Calculated properties

Crystal; Symmetry; System; Method; Remark; Result; measured
Mg8Pd2Ag4SnSi; C2/m; -; PBEsol; -; "ρ 5.786 g cm⁻³; mean NN distance 2.751 Å; a 15.55 Å; length of lattice vector b 4.625 Å; unit-cell edge length c 7.983 Å; angle between the a and c axes of the conventional cell 99.99 degrees"; -
NiAs-type barium monoxide; -; (11-20) surface, 7.5 Å film; HSEsol; -; ionization potential 2.56 eV; BaO (Fm-3m): ionisation energy = 5 eV (photoemission threshold)
GdCuGe; P63/mmc; (11-20) surface, 4.2 Å film; PBEsol; doubtful; "mean density of states in a window of roughly ±0.2 eV centred on EF 0.337 states/eV per atom; degree of spin polarisation around EF -17.53 %"; -
MgRhSi2; Cmcm; neutral N interstitial, 32-atom cell; optB88-vdW; -; mean density of states in a window of roughly ±0.4 eV centred on EF 0.263 states/eV per atom; -